| formula | space group | method | result |
|---|---|---|---|
| YCr6P4 | P-6m2 | r2SCAN | largest sphere-integrated spin magnetisation 2.87 Bohr magnetons |
| Pu2O2(CN2) | P-3m1 | r2SCAN | formation energy relative to the convex hull 0.0 meV per atom; cohesive energy per atom 6.28 eV atom⁻¹; mass per unit volume 8.67 g/cm3; formation energy per atom including spin-orbit coupling -2.058 eV atom⁻¹ |
| Cu3Ag2Au3 | Immm | r2SCAN | real permittivity ε′ at 633 nm -11; imaginary dielectric function ε2(633 nm) 6.2 |
| Ta3SCl7 | Cm | r2SCAN+rVV10 | 5d-projected electron count per Ta site in the occupied bands 3.7; tantalum 5d band centre (filled states only, valence band top at zero) -2.99 eV; 3p-projected electron count per S site in the occupied bands 4.3; sulfur 3p band centre (filled states only, valence band top at zero) -3.35 eV; 3p-projected electron count per Cl site in the occupied bands 5.3; chlorine 3p band centre (filled states only, valence band top at zero) -4.62 eV |